LAK on r²SCAN geometries gives an O atom (bonded to 2 Ga and 2 Zn; 3.80 Å from the defect) at an O vacancy (charge +2; the missing O was bonded to 2 Ga and 1 Zn; nearest metals Zn at 1.9 Å, Ga at 2.5 Å, Ga at 2.8 Å, Ga at 2.8 Å and Ga at 3.2 Å) in amorphous Ga-Zn oxide (Ga:Zn = 2:1) (remark: such values missed their lab check; a learned potential made the glass) a quadrupole coupling C_Q of ¹⁷O of 1.64 MHz.
r2SCAN gives an O atom (bonded to 3 In and 1 Zn; 2.68 Å from the defect) at interstitial H (charge +1; as a hydroxyl; nearest metals Ga at 2.5 Å, In at 2.5 Å, Ga at 2.8 Å, Zn at 2.9 Å and In at 2.9 Å) in amorphous In-Ga-Zn oxide (In:Ga:Zn = 2:1:3) (remark: such values missed their lab check; a learned potential made the glass) a quadrupole coupling C_Q of ¹⁷O of 2.21 MHz and a field-gradient asymmetry η of 0.49.
r2SCAN predicts that an O atom (bonded to 1 In, 1 Ga and 2 Zn; 3.86 Å from the defect) at an O vacancy with one H 2.3 Å away (charge -1; as H on metal; the missing O was bonded to 2 In and 2 Zn; the metals nearest to the vacant site are Zn at 1.6 Å, In at 1.8 Å, Zn at 1.9 Å, In at 2.3 Å and Ga at 3.4 Å) in amorphous InGaZnO4 (cooled at 270 K/ps) (remark: such values missed their lab check; a learned potential made the glass; it may ionize in a larger cell; metals trap two of the electrons, and in HSE06 such forms are almost never as stable as charge +1) has a quadrupole coupling C_Q of ¹⁷O of -1.45 MHz and a field-gradient asymmetry η of 0.62.
r2SCAN gives an O atom (neighbours Ga at 1.89 Å (which has 4 O), Ga at 1.93 Å (4 O), Ga at 1.94 Å (4 O); 2.34 Å from the defect) at an O vacancy (charge 0; the missing O was bonded to 2 In and 2 Ga; nearest metals In at 2.0 Å, Ga at 2.0 Å, Ga at 2.4 Å, In at 2.9 Å and In at 3.4 Å) in amorphous indium gallium oxide with an atomic In:Ga ratio of 1:1 (remark: such values missed their lab check; a learned potential made the glass) a quadrupole coupling C_Q of ¹⁷O of 6.68 MHz and a field-gradient asymmetry η of 0.28.
r2SCAN predicts that an O atom (bonded to 1 In, 1 Ga and 1 Zn; 3.67 Å from the defect) at interstitial H (charge +1; as a hydroxyl; nearest metals In at 2.6 Å, Zn at 2.7 Å, In at 2.7 Å, Ga at 2.7 Å and In at 3.0 Å) in amorphous indium gallium zinc oxide with an atomic ratio of In:Ga:Zn = 2:1:2 (remark: such values missed their lab check; a learned potential made the glass) has a quadrupole coupling C_Q of ¹⁷O of 5.50 MHz and a field-gradient asymmetry η of 0.80.
LAK on r²SCAN geometries gives an O atom (bonded to 3 Ga; 2.84 Å from the defect) at an O vacancy (charge +2; the missing O was bonded to 3 Ga; nearest metals Ga at 2.1 Å, Ga at 2.4 Å, Ga at 3.0 Å, Ga at 3.1 Å and Ga at 3.6 Å) in amorphous indium gallium oxide with an atomic In:Ga ratio of 1:5 (remark: such values missed their lab check; a learned potential made the glass; includes a lasting rearrangement of the glass) a quadrupole coupling C_Q of ¹⁷O of 4.45 MHz.
HSE06 on r²SCAN geometries gives an O atom (bonded to 2 In, 1 Ga and 1 Zn; 3.68 Å from the defect) at interstitial H (charge +1; as a hydroxyl; nearest metals Zn at 2.4 Å, Ga at 2.4 Å, In at 2.4 Å, In at 2.5 Å and Zn at 2.6 Å) in amorphous In-Ga-Zn oxide (In:Ga:Zn = 5:1:3) (remark: such values missed their lab check; a learned potential made the glass) a quadrupole coupling C_Q of ¹⁷O of 2.38 MHz.
HSE06 on r²SCAN geometries gives an O atom (bonded to 3 In; 3.35 Å from the defect) at interstitial H (charge +1; as a hydroxyl; nearest metals Zn at 2.4 Å, In at 2.6 Å, In at 2.7 Å, In at 3.0 Å and In at 3.1 Å) in amorphous In-Zn oxide (In:Zn = 5:1) (remark: such values missed their lab check; a learned potential made the glass) a quadrupole coupling C_Q of ¹⁷O of 6.33 MHz.
r²SCAN with semicore states predicts that an O atom (bonded to 2 In and 1 Ga at 1.87 to 2.16 Å) in amorphous indium gallium oxide with an atomic In:Ga ratio of 2:1 (non-defective cell, melt-quench realization 4) (remark: such values missed their lab check; a learned potential made the glass) has a quadrupole coupling C_Q of ¹⁷O of 2.13 MHz.
LAK on r²SCAN geometries predicts that an O atom (bonded to 2 In and 1 Ga; 3.26 Å from the defect) at interstitial H (charge -1; as a hydroxyl; nearest metals Ga at 2.4 Å, Zn at 2.4 Å, Ga at 2.5 Å, Ga at 2.5 Å and In at 2.8 Å) in amorphous indium gallium zinc oxide with an atomic ratio of In:Ga:Zn = 1:4:1 (remark: such values missed their lab check; a learned potential made the glass; metals trap two of the electrons, and in HSE06 such forms are almost never as stable as charge +1) has a quadrupole coupling C_Q of ¹⁷O of 4.38 MHz.
r²SCAN with semicore states gives an O atom (bonded to 1 In and 2 Ga at 1.83 to 2.09 Å) in amorphous indium gallium zinc oxide with an atomic ratio of In:Ga:Zn = 3:2:1 (non-defective cell, melt-quench realization 3) (remark: such values missed their lab check; a learned potential made the glass) a quadrupole coupling C_Q of ¹⁷O of 4.41 MHz.
LAK on r²SCAN geometries gives an O atom (bonded to 4 Zn at 1.89 to 2.02 Å) in amorphous indium zinc oxide with an atomic In:Zn ratio of 1:5 (non-defective cell, melt-quench realization 3) (remark: such values missed their lab check; a learned potential made the glass) a quadrupole coupling C_Q of ¹⁷O of 1.35 MHz.
LAK on r²SCAN geometries predicts that an O atom (bonded to 2 In and 2 Zn; 3.58 Å from the defect) at an O vacancy (charge +2; the missing O was bonded to 4 In; nearest metals In at 2.4 Å, In at 2.4 Å, In at 2.7 Å, In at 2.9 Å and Zn at 3.6 Å) in amorphous indium zinc oxide with an atomic In:Zn ratio of 2:1 (remark: such values missed their lab check; a learned potential made the glass) has a quadrupole coupling C_Q of ¹⁷O of 1.98 MHz.
HSE06 on r²SCAN geometries gives an O atom (bonded to 1 In, 2 Ga and 1 Zn; 2.78 Å from the defect) at an O vacancy (charge +2; the missing O was bonded to 2 In and 1 Ga; nearest metals In at 2.0 Å, In at 2.3 Å, Ga at 2.5 Å, In at 3.1 Å and In at 3.4 Å) in amorphous indium gallium zinc oxide with an atomic ratio of In:Ga:Zn = 2:1:1 (remark: such values missed their lab check; a learned potential made the glass; includes a lasting rearrangement of the glass) a quadrupole coupling C_Q of ¹⁷O of 2.69 MHz.
LAK on r²SCAN geometries predicts that an O atom (bonded to 3 In and 1 Zn at 1.95 to 2.32 Å) in amorphous indium zinc oxide with an atomic In:Zn ratio of 1:3 (non-defective cell, melt-quench realization 7) (remark: such values missed their lab check; a learned potential made the glass) has a quadrupole coupling C_Q of ¹⁷O of 2.04 MHz.
r2SCAN predicts that an O atom (bonded to 1 Ga and 3 Zn; 3.63 Å from the defect) at an O vacancy (charge 0; the missing O was bonded to 4 Zn; nearest metals Zn at 1.6 Å, Zn at 1.8 Å, Zn at 1.9 Å, Zn at 2.6 Å and Ga at 3.5 Å) in amorphous indium gallium zinc oxide with an atomic ratio of In:Ga:Zn = 1:3:6 (remark: such values missed their lab check; a learned potential made the glass) has a quadrupole coupling C_Q of ¹⁷O of 1.44 MHz and a field-gradient asymmetry η of 0.34.
HSE06 on r²SCAN geometries gives an O atom (bonded to 1 In, 1 Ga and 1 Zn; 2.69 Å from the defect) at an O vacancy holding one H (charge -1; as H on metal; the missing O was bonded to 3 In and 1 Ga; nearest metals In at 2.0 Å, Ga at 2.1 Å, In at 2.2 Å, In at 2.2 Å and Zn at 3.3 Å) in amorphous indium gallium zinc oxide with an atomic ratio of In:Ga:Zn = 3:1:2 (remark: such values missed their lab check; a learned potential made the glass; it may ionize in a larger cell; metals trap two of the electrons, and in HSE06 such forms are almost never as stable as charge +1) a quadrupole coupling C_Q of ¹⁷O of 4.20 MHz.
r²SCAN with semicore states predicts that an O atom (bonded to 2 In and 2 Ga at 2.00 to 2.36 Å) in amorphous In-Ga oxide (In:Ga = 1:2) (defect-free, quenched sample 8) (remark: such values missed their lab check; a learned potential made the glass) has a quadrupole coupling C_Q of ¹⁷O of -2.82 MHz.
HSE06 on r²SCAN geometries predicts that an O atom (bonded to 4 In; 3.42 Å from the defect) at an O vacancy with one H 3.8 Å away (charge -1; as H on metal; the missing O was bonded to 3 In; the metals nearest to the vacant site are In at 1.8 Å, In at 1.9 Å, In at 2.2 Å, In at 3.5 Å and In at 3.5 Å) in amorphous In2O3 (remark: such values missed their lab check; a learned potential made the glass; it may ionize in a larger cell; metals trap two of the electrons, and in HSE06 such forms are almost never as stable as charge +1) has a quadrupole coupling C_Q of ¹⁷O of 1.54 MHz.
r2SCAN predicts that an O atom (neighbours Ga at 1.85 Å (which has 4 O), Zn at 1.94 Å (4 O), Zn at 1.94 Å (4 O), Zn at 2.32 Å (3 O); 2.58 Å from the defect) at an O vacancy holding one H (charge -1; as H on metal; the missing O was bonded to 1 Ga and 2 Zn; nearest metals Zn at 1.5 Å, Ga at 1.6 Å, Zn at 1.9 Å, Ga at 3.2 Å and Zn at 3.2 Å) in amorphous gallium zinc oxide with an atomic Ga:Zn ratio of 1:2 (remark: such values missed their lab check; a learned potential made the glass; metals trap two of the electrons, and in HSE06 such forms are almost never as stable as charge +1) has a quadrupole coupling C_Q of ¹⁷O of 3.71 MHz and a field-gradient asymmetry η of 0.56.
HSE06 on r²SCAN geometries predicts that an O atom (bonded to 3 In and 1 Zn; to 2 In and 1 Zn without the defect; 3.24 Å from the defect) at an O vacancy (charge +2; the missing O was bonded to 2 In and 2 Zn; nearest metals In at 2.1 Å, In at 2.2 Å, Zn at 2.4 Å, Zn at 2.7 Å and Zn at 3.3 Å) in amorphous In-Zn oxide (In:Zn = 1:1) (remark: such values missed their lab check; a learned potential made the glass) has a quadrupole coupling C_Q of ¹⁷O of 1.67 MHz.
LAK on r²SCAN geometries predicts that an O atom (bonded to 2 In and 1 Zn; 2.57 Å from the defect) at an O vacancy holding one H (charge +1; as H on metal; the missing O was bonded to 3 In; nearest metals In at 2.1 Å, In at 2.2 Å, In at 2.2 Å, In at 3.0 Å and In at 3.5 Å) in amorphous indium gallium zinc oxide with an atomic ratio of In:Ga:Zn = 4:1:1 (remark: such values missed their lab check; a learned potential made the glass) has a quadrupole coupling C_Q of ¹⁷O of 5.89 MHz.
HSE06 on r²SCAN geometries predicts that an O atom (bonded to 3 Ga; 3.11 Å from the defect) at interstitial H (charge -1; as a hydroxyl; nearest metals Ga at 2.5 Å, Ga at 2.5 Å, Ga at 2.8 Å, Ga at 2.9 Å and Ga at 3.1 Å) in am-Ga2O3 (remark: such values missed their lab check; a learned potential made the glass; metals trap two of the electrons) has a quadrupole coupling C_Q of ¹⁷O of 5.31 MHz.
LAK on r²SCAN geometries predicts that an O atom (bonded to 2 Ga and 1 Zn; 2.93 Å from the defect) at an O vacancy (charge +2; the missing O was bonded to 2 Ga and 1 Zn; nearest metals Zn at 2.1 Å, Ga at 2.3 Å, Ga at 2.9 Å, Ga at 3.0 Å and Zn at 3.7 Å) in amorphous indium gallium zinc oxide with an atomic ratio of In:Ga:Zn = 1:2:1 (remark: such values missed their lab check; a learned potential made the glass) has a quadrupole coupling C_Q of ¹⁷O of 4.88 MHz.
HSE06 on r²SCAN geometries predicts that an O atom (bonded to 2 Ga and 2 Zn; 3.82 Å from the defect) at interstitial H (charge -1; as a hydroxyl; nearest metals Zn at 2.2 Å, Zn at 2.5 Å, Ga at 2.7 Å, Ga at 2.8 Å and Ga at 3.0 Å) in amorphous gallium zinc oxide with an atomic Ga:Zn ratio of 1:1 (remark: such values missed their lab check; a learned potential made the glass; metals trap two of the electrons) has a quadrupole coupling C_Q of ¹⁷O of 3.55 MHz.
r2SCAN predicts that an O atom (bonded to 2 In and 1 Ga; 2.74 Å from the defect) at interstitial H (charge +1; as a hydroxyl; nearest metals Ga at 2.5 Å, In at 2.7 Å, In at 2.9 Å, Zn at 3.1 Å and Ga at 3.1 Å) in amorphous indium gallium zinc oxide with an atomic ratio of In:Ga:Zn = 2:3:1 (remark: such values missed their lab check; a learned potential made the glass) has a quadrupole coupling C_Q of ¹⁷O of -3.47 MHz and a field-gradient asymmetry η of 0.77.
LAK on r²SCAN geometries predicts that an O atom (neighbours Ga at 1.87 Å (which has 4 O), Ga at 1.90 Å (5 O), Ga at 1.92 Å (4 O); 2.57 Å from the defect) at interstitial H (charge -1; as H on metal; nearest metals Ga at 1.7 Å, Zn at 1.7 Å, Ga at 3.0 Å, Ga at 3.1 Å and Ga at 3.2 Å) in amorphous gallium zinc oxide with an atomic Ga:Zn ratio of 5:1 (remark: such values missed their lab check; a learned potential made the glass; usually not the lowest form at this charge; includes a lasting rearrangement of the glass) has a quadrupole coupling C_Q of ¹⁷O of 3.72 MHz and a field-gradient asymmetry η of 0.60.
HSE06 on r²SCAN geometries gives an O atom (of a hydroxyl; neighbours In at 2.16 Å (which has 5 O), In at 2.36 Å (7 O), In at 2.47 Å (6 O); H at 0.979 Å; 0.98 Å from the defect) at interstitial H (charge +1; as a hydroxyl; nearest metals In at 2.7 Å, In at 2.7 Å, In at 2.8 Å, In at 2.9 Å and In at 3.0 Å) in amorphous indium gallium oxide with an atomic In:Ga ratio of 3:1 (remark: such values missed their lab check; a learned potential made the glass; includes a lasting rearrangement of the glass) a quadrupole coupling C_Q of ¹⁷O of -5.52 MHz and a field-gradient asymmetry η of 0.65.
LAK on r²SCAN geometries gives an O atom (bonded to 1 In, 2 Ga and 1 Zn; to 1 In and 2 Ga without the defect; 3.40 Å from the defect) at an O vacancy holding one H (charge -1; as H on metal; the missing O was bonded to 1 In, 1 Ga and 2 Zn; nearest metals In at 1.7 Å, Zn at 2.1 Å, Zn at 2.2 Å, Ga at 2.6 Å and Ga at 3.5 Å) in amorphous indium gallium zinc oxide with an atomic ratio of In:Ga:Zn = 1:1:2 (remark: such values missed their lab check; a learned potential made the glass; metals trap two of the electrons, and in HSE06 such forms are almost never as stable as charge +1) a quadrupole coupling C_Q of ¹⁷O of 2.79 MHz.
r²SCAN with semicore states gives an O atom (bonded to 1 Ga and 3 Zn at 1.82 to 2.11 Å) in amorphous gallium zinc oxide with an atomic Ga:Zn ratio of 1:5 (non-defective cell, melt-quench realization 6) (remark: such values missed their lab check; a learned potential made the glass) a quadrupole coupling C_Q of ¹⁷O of 2.48 MHz.